First-principles data

## gas-phase silylation reaction AlCl3 + Si2H6 → Al(SiH3)Cl2 + SiH3Cl
ωB97X-D3(BJ) results
ΔS‡ (298 K, 1 bar, singlet path, vs. separated reactants): -156.5 J/(mol K)
ZPVE term in the enthalpy barrier for the singlet channel with respect to infinitely separated reactants: 6.4 kJ/mol

## dissociation step *CNH2 → *NH2 + *C on the (111) facet of Ir
RPBE//rev-vdW-DF2 results
remark: not checked against measurements
ΔE_rxn (species adsorbed separately): 0.62 eV

## a 2-atom Sb cluster on bare α-Al2O3(0001), lowest form found, unreacted with the surface
GGA-PBEsol results
remark: the same calculation in r2SCAN+rVV10 missed its lab check; the flat form isn't level
per-atom dissociation energy of the supported cluster into isolated adatoms: 1.18 eV
energy to remove one atom from the cluster as an isolated adatom: 2.37 eV
cohesive energy per atom of the adsorbed cluster, including its bonding to the surface, vs. free atoms (positive = bound): 2.35 eV

## amorphous oxide with a metal composition of In:Ga:Zn = 3:1:1, Zn atom (neighbours O at 1.93, 1.94, 1.99 and 2.06 Å; nearest metal In at 2.96 Å; 2.71 Å from the defect) at interstitial H (charge +1; as a hydroxyl; nearest metals Ga at 2.4 Å, Zn at 2.7 Å, Zn at 2.8 Å, Zn at 2.9 Å and Ga at 3.0 Å)
r²SCAN results
remark: such values missed their lab check; a learned potential made the glass
⁶⁷Zn quadrupole coupling C_Q (eQV_zz/h): -16.4 MHz
quadrupolar asymmetry: 0.64

## amorphous oxide of Ga and Zn in the atomic ratio 1:5, Zn atom (neighbours O at 1.94, 1.94 and 2.02 Å; nearest metal Zn at 2.72 Å; 1.81 Å from the defect) with the most spin in its sphere at an O vacancy (charge +1; the missing O was bonded to 4 Zn; nearest metals Zn at 1.8 Å, Zn at 2.0 Å, Zn at 2.2 Å, Zn at 2.7 Å and Zn at 3.6 Å)
r²SCAN results
remark: a learned potential made the glass; this form is never the stable one in HSE06
l = 0 component of the spin population in the atom's PAW augmentation sphere: 0.047 electrons
p-electron spin moment of the atom within its PAW sphere: 0.054 electrons
d-projected spin population within the atomic PAW sphere: 0.005 electrons

## amorphous oxide with a metal composition of In:Ga:Zn = 1:4:1, Ga atom (bonded to 4 O; 3.86 Å from the defect) at interstitial H (charge -1; as H on metal; nearest metals In at 1.9 Å, In at 2.0 Å, Zn at 2.8 Å, In at 2.9 Å and Ga at 3.2 Å)
LAK on r2SCAN geometries results
remark: such values missed their lab check; a learned potential made the glass; usually not the lowest form at this charge
⁷¹Ga C_Q: 15.7 MHz

## diamond cubic Si (Fd-3m), B on Si's site next to interstitial O, charge -1, C1 but nearly Cs symmetry, atom: the defect's O, with 2 Si as neighbours
r²SCAN results
Einstein frequency along the stiffest axis (all other atoms fixed): 1040 cm⁻¹
ν̃_E (intermediate-stiffness axis, all other atoms fixed): 155 cm⁻¹
ν̃_E (softest axis, all other atoms fixed): 125 cm⁻¹

## V_O–2H complex near the interface of a-HfO2 on a-InGa3Zn2O8, 1.4 Å deep in a-InGa3Zn2O8, measured from interface 1
TASK results
remark: one site in one model; one charge is only metastable; the passivant doesn't stay bonded at the defect; includes a wider rearrangement of the stack; the same calculation in HSE06 missed its lab check
thermodynamic charge-state transition energy (+4/+3) measured from the valence band top of amorphous InGa3Zn2O8: 5.09 eV
thermodynamic charge-state transition energy (+2/+1) measured from the valence band top of amorphous InGa3Zn2O8: 5.69 eV
thermodynamic charge-state transition energy (+2/0) measured from the valence band top of amorphous InGa3Zn2O8: 3.82 eV